Computed values

1. Y2Ni4GeSb3 (C222, No. 21): PBEsol+DMFT largest lasting moment of a d shell in the paramagnet 0.054 μB, largest instantaneous moment of a d shell 0.944 μB